| Crystal | Symmetry | Case | Method | Frequency of the lowest Γ-point optical mode (negative values denote imaginary frequencies) [1/cm] |
|---|---|---|---|---|
| LaB₂ | P6/mmm | +3% biaxial strain in the (11-20) plane | GGA-PBEsol | 258.2 |